DFT results

At the PBEsol level, Ge_Zr in monoclinic ZrO2 (P21/c, monoclinic) (charge state q = 0) shows a Ge–O distance (4th nearest O atom) of 1.97 Å, a spring constant along the line from germanium to the 4th closest oxygen atom of 2.9 eV/Å², a Ge–O distance (5th nearest O atom) of 2.00 Å, a spring constant along the line from germanium to the 5th closest oxygen atom of 2.1 eV/Å², a Ge–O distance (6th nearest O atom) of 2.13 Å and a spring constant along the line from germanium to the 6th closest oxygen atom of -2.6 eV/Å².